Simulation summary

Task: estimate the HSE06 ΔSCF on r2SCAN geometries result for Cu on Ga's site next to Sn on Ga's site in zinc-blende GaAs (space group F-43m) (charge -1, atom: As with 1 Cu at 2.35 Å, 2 Ga at 2.44 Å and 1 Sn at 2.58 Å, 2.3 Å from the defect) (remark: such values missed their lab check; one k-point can split like atoms by about 0.3 eV).
Answer: ΔBE(As 3d) vs. defect-free bulk -0.38 eV